Computed values

a bilayer of GaSe-type GaInS2 (S-In-Ga-S from the bottom) on ZrS2 sliding from AbC AccA to AbC BaaB stacking (sites lettered from the bottom, anions in capitals, strained to a common lattice) was studied in r2SCAN+rVV10 (remark: not checked against measurements), where its interlayer binding energy (in AbC AccA stacking) equals 16.13 meV/Å², its sliding barrier per unit cell out of AbC AccA stacking equals 19.69 meV per unit cell, its sliding barrier per area out of AbC AccA stacking equals 1.667 meV/Å^2 and its E_barrier for interlayer sliding out of AbC BaaB stacking equals 7.08 meV per unit cell.

Within optB86b-vdW, 5-layer MoS2 with stacking sequence (AbA)(BcB)(CbC)(BcB)(CaC) (atomic planes listed from the bottom, A/B/C for anions and a/b/c for cations) (remark: not checked against measurements; this method probably binds layers somewhat too strongly) is found to have a binding energy per pair of adjacent layers of 25.28 meV/Å^2.

bilayer PtS2 in antiparallel alignment as it slides from the AbC AcB to the AbC BaC configuration (atomic planes listed from the bottom, A/B/C for anions and a/b/c for cations) was studied in optB86b-vdW (remark: not checked against measurements; this method probably binds layers somewhat too strongly), where its binding energy between the layers equals 23.44 meV/Å^2, its energy barrier to lateral sliding of the layers equals 24.70 meV per unit cell and its interlayer slip barrier per unit interface area equals 2.271 meV/Å^2.

an antiparallel bilayer of boron phosphide sliding from Ab Ba to Ab Cb stacking (atomic planes listed from the bottom, A/B/C for anions and a/b/c for cations) was studied in LDA (remark: not checked against measurements; the LDA lacks long-range dispersion), where its interlayer binding energy (in Ab Cb stacking) equals 11.37 meV/Å².

Within optB86b-vdW, monolayer ZrS2 on a polar monolayer of CuInP2Se6 (√3×√3 on 1×1 cells, rotated by 30°, the polar layer strained to fit, the polar layer's dipole towards ZrS2, which lies on its side with the Cu) (remark: not checked against measurements; rough, as the gap is nearly or fully closed; sensitive to the choice of valence shells) is found to have a binding energy between the layers of 22.67 meV/Å^2 and a distance from the top atomic plane of the lower layer to the bottom atomic plane of the upper layer of 3.060 Å.

Within rev-vdW-DF2, bilayer SnS2 in antiparallel alignment as it slides from the AbC AcB to the AbC BaC configuration (under -2% biaxial strain, stacking listed bottom to top, anions in uppercase) (remark: not checked against measurements; this method probably binds layers somewhat too strongly) is found to have a binding energy between the layers of 17.17 meV/Å^2, an energy barrier to lateral sliding of the layers of 16.68 meV per unit cell and an interlayer slip barrier per unit interface area of 1.484 meV/Å^2.

Within rev-vdW-DF2, a bilayer of ZrSSe (Se-Zr-S from the bottom) on ZrSe2 sliding from AbC AbC to AbC BcA stacking (sites lettered from the bottom, anions in capitals, strained to a common lattice) (remark: not checked against measurements; sensitive to the choice of valence shells) is found to have an interlayer binding energy in AbC AbC stacking of 20.80 meV/Å^2, a ΔE_slide out of AbC AbC stacking of 40.47 meV per unit cell, an energy barrier per unit area for interlayer sliding away from AbC AbC stacking of 3.342 meV/Å^2, an interlayer sliding barrier out of the AbC BcA stacking of 2.20 meV per unit cell and a max. interlayer shear stress τ_max leaving AbC AbC stacking order of 587 MPa.

a bilayer of PtSSe (Se-Pt-S from the bottom) on PtSSe (S-Pt-Se from the bottom) sliding from AbC AbC to AbC BcA stacking (atomic planes listed from the bottom, A/B/C for anions and a/b/c for cations) was studied in LDA (remark: not checked against measurements; the LDA lacks long-range dispersion), where its interlayer binding energy in AbC AbC stacking equals 15.12 meV/Å^2.